First-principles data

| Crystal | Symmetry | Method | E<sub>f</sub> [eV atom⁻¹] |
|---|---|---|---|
| TeP2O6F2 | P-3 | SevenNet-0+D3(BJ) (machine-learned potential) | -2.0 |
| tetragonal ZnSc<sub>2</sub>SnN<sub>4</sub> | I-4, #82 | MACE-MPA-0 (machine-learned potential) | -0.8 |